We ran PET-OMAD-S (machine-learned potential) on MoNb3 in C2/m and found that its highest zone-center phonon frequency of the computed cell is 232.4 cm-1.
When ZnMg3Te4 in Cm is calculated with r²SCAN, the highest zone-center phonon frequency of the computed cell is 284.6 cm-1.
We ran MACE-MPA-0+D3(BJ) (machine-learned potential) on As4SOSe4 in Cm and found that its highest zone-center phonon frequency of the computed cell is 547.4 cm-1.
When RbKNa2S2 in P4mm is calculated with GGA-PBEsol, the highest zone-center phonon frequency of the computed cell is 235.3 cm-1.
We ran GGA-PBEsol on Ba2BO3Br in P321 and found that its highest zone-center phonon frequency of the computed cell is 1207 cm-1, its C11 is -23.80 GPa, its C12 is 97.80 GPa, its C13 is 9.93 GPa, its C33 is 26.13 GPa and its C44 is 3.48 GPa.
We ran r²SCAN on In4NSbPAs in Cm and found that its highest zone-center phonon frequency of the computed cell is 493.7 cm-1 and its mixing energy relative to In4NP2As and In4NSb2As in the Cm structure is -5.602 meV/atom.
We ran r²SCAN on Y2CSe in R-3m and found that its highest zone-center phonon frequency of the computed cell is 448.5 cm-1.
When Al2CuS3Br in Cm is calculated with r²SCAN, the highest zone-center phonon frequency of the computed cell is 461.5 cm-1.
When GaIrCa2N in P4/mmm is calculated with MACE-MPA-0 (machine-learned potential), the highest zone-center phonon frequency of the computed cell is 705.3 cm-1.
We ran rVV10 on WOI4 in P-1 and found that its highest zone-center phonon frequency of the computed cell is 769.1 cm-1.
When Bi3Cd2Ba4As in Cm is calculated with r²SCAN, the highest zone-center phonon frequency of the computed cell is 142.9 cm-1 and the mixing energy relative to Ba2CdBi2 and Ba2CdAs2 in the Cmc21 structure is 7.788 meV/atom.
We ran GGA-PBEsol on SnSi2O6 in Ima2 and found that its highest zone-center phonon frequency of the computed cell is 1142 cm-1.
When Sr2Ag2Se3 in C2/m is calculated with GGA-PBEsol, the highest zone-center phonon frequency of the computed cell is 184.0 cm-1.
We ran SevenNet-l3i5 (machine-learned potential) on Bi2Sn2S5 in Cm and found that its highest zone-center phonon frequency of the computed cell is 243.8 cm-1.
When AlLaS2 in Pm is calculated with r²SCAN, the highest zone-center phonon frequency of the computed cell is 404.5 cm-1.
We ran r²SCAN on WK2O2F4 in C2/m and found that its highest zone-center phonon frequency of the computed cell is 873.9 cm-1.
When BeMn3S4 in Cm is calculated with r²SCAN, the highest zone-center phonon frequency of the computed cell is 569.5 cm-1 and the maximum local spin moment is 4.221 Bohr magnetons.
We ran PET-OMat-S (machine-learned potential) on TiVO3 in R3c (remark: not the ground state) and found that its highest zone-center phonon frequency of the computed cell is 680.3 cm-1 and its mixing energy relative to V2O3 and Ti2O3 in the R-3c structure is -81.75 meV/atom.
When Sn4SiGe3 in Cm is calculated with GGA-PBEsol, the highest zone-center phonon frequency of the computed cell is 350.2 cm-1 and the mixing energy relative to SnGe and SnSi in the P-6m2 structure is 2.691 meV/atom.
We ran r²SCAN on K2CsH2F in Immm and found that its highest zone-center phonon frequency of the computed cell is 820.9 cm-1.
We ran GGA-PBEsol on MgZn3Ge4As8 in P1 and found that its highest zone-center phonon frequency of the computed cell is 310.4 cm-1 and its mixing energy relative to ZnGeAs2 and MgGeAs2 in the Pna21 structure is 6.427 meV/atom.
We ran PET-MAD-S 1.6 (machine-learned potential) on Cd3ZnMg6 in Cm and found that its highest zone-center phonon frequency of the computed cell is 295.1 cm-1.
When Co2LaSi2 in Fmmm is calculated with SevenNet-l3i5 (machine-learned potential), the highest zone-center phonon frequency of the computed cell is 346.2 cm-1.
When Ba2TeBr2 in R-3m is calculated with r2SCAN+D3(BJ), the highest zone-center phonon frequency of the computed cell is 127.7 cm-1.